DFT results

F-terminated amorphous SiO2 (4.1 F nm⁻²), (dimethylamino)trimethylsilane adsorbed, 1.45 nm² supercell | transition-state theory on r2SCAN+rVV10 (remark: not checked against measurements; one patch of a glass that a learned potential made; the slab has a lower form) | Arrhenius activation energy of molecular desorption (250 °C): 0.54 eV | log10 of the prefactor of molecular desorption in s⁻¹ (250 °C): 17.9 | log10 of the rate constant of molecular desorption in s⁻¹ (150 °C): 11.5 | log10 of the rate constant of molecular desorption in s⁻¹ (250 °C): 12.7